{"formula": "Co₅Pd₃", "sg": "Cmmm, No. 65", "xc": "r2SCAN meta-GGA", "ρ_calc [g cm⁻³]": 9.85, "formation energy with respect to competing phases [meV per atom]": 151, "E_coh [eV atom⁻¹]": 4.35, "DOS at the Fermi level [per eV per atom]": 0.92}
{"formula": "YBiS₃", "sg": "C2, No. 5", "case": "non-spin-polarized", "xc": "r²SCAN+rVV10", "ρ_calc [g cm⁻³]": 5.60, "E_coh [eV atom⁻¹]": 4.59}